{"formula": "Co3FeSc2", "sg": "R-3m", "case": "under biaxial strain of -0.8% in the (0001) plane", "xc": "MACE-MPA-0 (machine-learned potential)", "energy relative to the unstrained cell [meV/atom]": 1.197, "mean in-plane stress, positive in tension [GPa]": -1.760}